Simulation summary

gallium(III) antimonide (GaSb), Pd_Ga center; r²SCAN+rVV10; Bader charge on Pd for defect charge state q = 0: -0.47 e; Bader charge on Pd for defect charge state q = -2: -0.55 e